Computed values

| Compound | Symmetry | Case | Theory | Remark | CBM effective mass [m_0] |
|---|---|---|---|---|---|
| tetragonal Na2SrCaSb2 | P-4m2, tetragonal | 3 + 3 superlattice | HSE06 | doubtful | 0.56 |
| orthorhombic SnO | Pmn21, orthorhombic | - | rev-vdW-DF2 | - | 0.34 |
| tetragonal Sc2Te3 | I41md, tetragonal | - | HSE06 | - | 2.75 |
| MgCN2 | R-3m | - | r²SCAN | - | 0.94 |
| orthorhombic Cs2Cu2SSe | Amm2, orthorhombic | - | r²SCAN | - | 0.39 |
| monoclinic Li3AgH4S4 | P2, monoclinic | - | optB88-vdW | - | 0.45 |
| monoclinic Si2Ge2N4SO | Cm, monoclinic | 1 + 1 superlattice | MGGAC | - | 0.44 |
| triclinic CaMgGeSiN4 | P1, triclinic | 2 + 2 superlattice | r²SCAN | - | 0.32 |